First-principles data

When the F_C defect in 4H-SiC (P6_3mc) (4H polytype, charge 0, spin 1/2, on the quasi-cubic site of C, about Cs symmetry, nucleus: F with 1 Si at 1.65 Å, part of the defect, 2.27 Å from the atom with the most spin) is calculated with DFT-HSE06, the Voronoi spin population of the atom is 0.019 electrons, the s contribution to the site's PAW-sphere spin magnetisation is 0.002 electrons and the l = 1 component of the spin population in the atom's PAW sphere is 0.006 electrons.
We ran DFT-HSE06 on the Re_i defect in diamond cubic Si (Fd-3m) (charge 0, spin 1/2, about D2 symmetry, nucleus: Si with 4 Si at 2.36 Å, 6.08 Å from the atom with the most spin, mean of 8 alike) (remark: sensitive to the k-mesh) and found that its Voronoi spin population of the atom is 0.005 electrons, its s contribution to the site's PAW-sphere spin magnetisation is 0.001 electrons and its l = 1 component of the spin population in the atom's PAW sphere is 0.001 electrons.
When Ga-site vanadium in InGaZnO4 (indium gallium zinc oxide) (P2/m) (Ga and Zn ordered in rows, charge +1, spin 1/2, about Cs symmetry, nucleus: In with 6 O at 2.14 to 2.22 Å, 3.63 Å from the atom with the most spin, mean of 2 alike) is calculated with r2SCAN on HSE06 geometries, the Voronoi spin population of the atom is 0.004 electrons.
We ran r2SCAN on HSE06 geometries on a vacancy of O next to a vacancy of O in monoclinic HfO2 (P21/c) (charge +1, spin 1/2, on the O site with 4 Hf at a mean 2.20 Å and the O site with 3 Hf at a mean 2.08 Å, about C1 symmetry, nucleus: Hf with 6 O at 2.04 to 2.22 Å, 6.28 Å from the atom with the most spin) and found that its Voronoi spin population of the atom is 0.097 electrons.
When B on Si's site next to N on O's site in α-quartz SiO2 (P3221) (charge 0, spin 1, about C1 symmetry, nucleus: Si with 3 O at 1.59 to 1.60 Å and 1 N at 1.78 Å, 1.78 Å from the atom with the most spin) is calculated with r2SCAN on HSE06 geometries (remark: the ground state is unsure; HSE06, which gave the structure, may spread the hole too far), the Voronoi spin population of the atom is 0.006 electrons.
When B on Si's site next to a vacancy of N in beta-Si3N4 (P63/m) (charge +1, spin 1/2, on the N site with 3 Si at a mean 1.73 Å, about Cs symmetry, nucleus: Si with 3 N at 1.69 to 1.70 Å, with the most spin, mean of 2 alike) is calculated with DFT-HSE06 (remark: this charge is never the stable one), the Voronoi spin population of the atom is 0.306 electrons, the s contribution to the site's PAW-sphere spin magnetisation is 0.025 electrons, the l = 1 component of the spin population in the atom's PAW sphere is 0.066 electrons and the d-orbital spin population in the atom's PAW sphere is 0.015 electrons.